| Compound | Symmetry | System | Method | Remark | Result |
|---|---|---|---|---|---|
| monoclinic gallium(III) oxide | - | Cr_Ga defect, octahedral Ga site, charge state +1, 2 unpaired electrons, no free-carrier scattering, 1×10²⁰ cm⁻³ | r2SCAN + T-matrix and Boltzmann transport | this method missed its lab check on dopants that give free carriers; leaves out scattering by the defect's spin or reorientation; the change in the bonds probably reaches beyond the atoms calculated | ⟨τ_ph-def⁻¹⟩ at 1.5 THz (mass difference only) 0.027 ns⁻¹; ⟨τ_ph-def⁻¹⟩ at 2 THz (mass difference only) 0.098 ns⁻¹; ⟨τ_ph-def⁻¹⟩ at 3 THz (mass difference only) 0.47 ns⁻¹; ⟨τ_ph-def⁻¹⟩ at 4 THz (mass difference only) 3.6 ns⁻¹; ⟨τ_ph-def⁻¹⟩ at 6 THz (mass difference only) 7.8 ns⁻¹ |
| indium gallium zinc oxide | R3m, No. 160 | Fe_In defect, ordered structure, neutral charge state, 5 unpaired electrons, defect concentration 1×10²⁰ cm⁻³ | PBEsol (partly with r2SCAN force constants) + T-matrix and Boltzmann transport | the same calculation in r2SCAN missed its lab check; leaves out scattering by the defect's spin or reorientation; the real, disordered material conducts heat much less well | ⟨τ_ph-def⁻¹⟩ at 3 THz (mass difference only) 10 ns⁻¹ |
| monoclinic hafnia | P21/c, No. 14 | B_Hf defect, charge state +3, off-site B (interstitial–vacancy-like), free-carrier scattering neglected, defect concentration 1×10²⁰ cm⁻³ | HSE06 (partly with r2SCAN force constants) + T-matrix and Boltzmann transport | the same calculation in r2SCAN missed its lab check on dopants that give free carriers; the host's anharmonic force constants fit less well than usual | ⟨τ_ph-def⁻¹⟩ at 1.5 THz (mass difference only) 0.85 ns⁻¹; ⟨τ_ph-def⁻¹⟩ at 2 THz (mass difference only) 2.5 ns⁻¹; ⟨τ_ph-def⁻¹⟩ at 3 THz (mass difference only) 14 ns⁻¹; ⟨τ_ph-def⁻¹⟩ at 4 THz (mass difference only) 38 ns⁻¹; ⟨τ_ph-def⁻¹⟩ at 6 THz (mass difference only) 53 ns⁻¹; ⟨τ_ph-def⁻¹⟩ at 8 THz (mass difference only) 17 ns⁻¹ |